{"compound": "Ru_ad on free-standing ML 2H-WS2", "method": "HSE06", "remark": "such values missed their lab check", "transition level above valence band (+1/0) [eV]": 0.93, "transition level below conduction band (+1/0) [eV]": 1.44, "transition level relative to the vacuum level (+1/0) [eV]": -5.19, "transition level above valence band (0/-1) [eV]": 2.16, "transition level below conduction band (0/-1) [eV]": 0.20, "transition level relative to the vacuum level (0/-1) [eV]": -3.95}
{"compound": "an extra Bi atom in fluorosilicate glass (SiOF) with 7% F", "system": "mean over cells' lowest sites", "method": "r2SCAN", "remark": "not checked against measurements; the glass is a bond-switching model; inside a band", "transition level above valence band (+3/+2) [eV]": -0.08}
{"compound": "cross-layer V_Se–W_Se complex in freestanding single-layer 2H-WSe2", "method": "rev-vdW-DF2", "remark": "such values missed their lab check", "transition level above valence band (+2/+1) [eV]": -0.61, "transition level below conduction band (+2/+1) [eV]": 2.21, "transition level relative to the vacuum level (+2/+1) [eV]": -5.92, "transition level above valence band (+1/0) [eV]": 0.15, "transition level below conduction band (+1/0) [eV]": 1.45, "transition level relative to the vacuum level (+1/0) [eV]": -5.16}
{"compound": "free-standing hexagonal BN monolayer with one N atom replaced by Sb", "method": "r2SCAN+rVV10+SOC", "remark": "such values missed their lab check", "transition level above valence band (+1/0) [eV]": -0.37, "transition level relative to the vacuum level (+1/0) [eV]": -6.41, "transition level above valence band (0/-1) [eV]": 4.87, "transition level relative to the vacuum level (0/-1) [eV]": -1.17}
{"compound": "zinc-blende InAs", "space_group": "F-43m", "system": "interstitial Ag", "method": "HSE06 + a hydrogenic model with r2SCAN's band mass", "remark": "a lower state may be missing; spin-orbit coupling matters here, and is left out; less sure for a partly filled d or f shell; this method missed its lab check", "transition level above valence band (+1/0) [eV]": 0.43, "transition level below conduction band (+1/0) [eV]": 0.00}
{"compound": "wurtzite AlN", "system": "(C_N–V_N) defect complex, most favourable atomic arrangement for each defect charge", "method": "r2SCAN", "remark": "its two charges lie on unlike sites or axes; not checked against measurements", "transition level above valence band (+2/+1) [eV]": 0.75, "pressure coefficient of the transition level's height above the valence band (+2/+1) [meV/GPa]": -34, "pressure coefficient of the transition level's depth below the conduction band (+2/+1) [meV/GPa]": 76}
{"compound": "c-Si", "system": "(C_Si–H_i) defect complex, overall spin moment 1 μB when the defect charge is 0, 0 μB when it is -1", "method": "r2SCAN", "remark": "one charge would lose its carrier to a band; this method missed its lab check", "transition level above valence band (0/-1) [eV]": 0.82, "transition level below conduction band (0/-1) [eV]": -0.05}
{"compound": "Mn_Mo point defect in suspended monolayer 2H-MoSe2", "method": "r2SCAN+rVV10+SOC", "remark": "such values missed their lab check", "transition level above valence band (-1/-2) [eV]": 1.98, "transition level below conduction band (-1/-2) [eV]": -0.52, "transition level relative to the vacuum level (-1/-2) [eV]": -3.50}
{"compound": "rutile (TiO2)", "system": "La_Ti", "method": "HSE06", "remark": "less sure for a partly filled d or f shell; the host's gap is unsure; not checked against measurements", "transition level above valence band (+1/-1) [eV]": 1.00, "transition level below conduction band (+1/-1) [eV]": 2.41}
{"compound": "ordered Hf0.5Zr0.5O2", "space_group": "#65", "system": "W_i", "method": "HSE06", "remark": "a lower state may be missing; spin-orbit coupling matters here, and is left out; less sure for a partly filled d or f shell; a charge may not be stable; the host's gap may be too narrow; this method missed its lab check", "transition level above valence band (+5/+4) [eV]": 2.54, "transition level below conduction band (+5/+4) [eV]": 2.78, "transition level above valence band (+4/+3) [eV]": 2.94, "transition level below conduction band (+4/+3) [eV]": 2.38, "transition level above valence band (+3/+2) [eV]": 3.16, "transition level below conduction band (+3/+2) [eV]": 2.15}
{"compound": "single K interstitial in a-C:H with 36% H content", "system": "averaged over the lowest-energy site in each cell", "method": "r2SCAN+rVV10 on r2SCAN geometries", "remark": "not checked against measurements; the glass is a bond-switching model; charge or spin leaves the guest in some cells; an electronic state is unsure", "transition level above valence band (+1/0) [eV]": 1.68}
{"compound": "C_S in free-standing monolayer 1T-ZrS2", "method": "dielectric-dependent range-separated hybrid r2SCAN", "remark": "one charge is never the lowest in HSE06 (negative U); such values missed their lab check", "transition level above valence band (-1/-2) [eV]": 1.47, "transition level below conduction band (-1/-2) [eV]": 1.38, "transition level relative to the vacuum level (-1/-2) [eV]": -6.03}
{"compound": "4H-SiC", "system": "Sc_C, at the 2b Wyckoff position with 4 Si nearest neighbours, average distance 1.88 Å", "measured": "SiC (6H, P63mc): defect level above the valence band = 0.24 eV (for Sc, acceptor); SiC (phase not stated): defect level above the valence band = 0.5 eV (for Sc, acceptor, thermal activation energy at low concentration)", "method": "DD-RSH-CAM", "remark": "less sure for a partly filled d or f shell; a lower state may be missing; a charge may not be stable; this method missed its lab check", "transition level above valence band (+1/0) [eV]": 2.89, "transition level below conduction band (+1/0) [eV]": 0.45, "transition level above valence band (0/-1) [eV]": 3.02, "transition level below conduction band (0/-1) [eV]": 0.31}
{"compound": "zinc-blende GaP", "space_group": "F-43m", "system": "O on P's site next to Zn on Ga's site, net spin 1 μB at charge -1 and 0 μB at charge -2", "method": "HISS", "remark": "one charge is never the lowest (negative U); the pair isn't bound at some charges; this method missed its lab check", "transition level above valence band (-1/-2) [eV]": 2.21, "transition level below conduction band (-1/-2) [eV]": 0.33}
{"compound": "B-Ta2O5", "system": "Ru_i", "method": "DD-RSH-CAM", "remark": "a lower state may be missing; less sure for a partly filled d or f shell; a charge may not be stable; this method missed its lab check", "transition level above valence band (+2/+1) [eV]": 4.89, "transition level below conduction band (+2/+1) [eV]": 0.76, "transition level above valence band (+1/0) [eV]": 4.91, "transition level below conduction band (+1/0) [eV]": 0.74}
{"compound": "InGaZnO4", "space_group": "#10", "system": "(N_O–F_i) defect complex, ordered cation sublattice, most stable configuration taken separately for each charge state", "method": "HSE06", "remark": "the pair may not be bound; its two charges lie on unlike sites or axes; not checked against measurements", "transition level above valence band (-1/-2) [eV]": 2.54, "pressure coefficient of the transition level's height above the valence band (-1/-2) [meV/GPa]": -2, "pressure coefficient of the transition level's depth below the conduction band (-1/-2) [meV/GPa]": 25}